Simulation summary

With r2SCAN+rVV10, we obtain for K1 Np1 Pd1 Te3 (P2<sub>1</sub>/m, monoclinic) a theoretical fundamental gap including spin–orbit effects of 0.00 eV.